Calculations on the (001) monoclinic AuIn2Pd8 surface (C2/m) (6.0 Å thick film) with hybrid DFT (HSE06) yield a theoretical bandgap of 0.00 eV.

With HSE12, we obtain for the (11-20) rhombohedral C4Nb3W surface (R-3m) (6.3 Å thick film) a theoretical bandgap of 0.00 eV.

With DFT (PBEsol), we obtain for the (100) tetragonal GePd2 surface (I4/mmm) (13.9 Å thick film) a theoretical bandgap of 0.00 eV.

Calculations on orthorhombic N2Ta2Ti3Zr3 (Fmmm) with hybrid DFT (HSE06) yield a theoretical bandgap of 0.00 eV.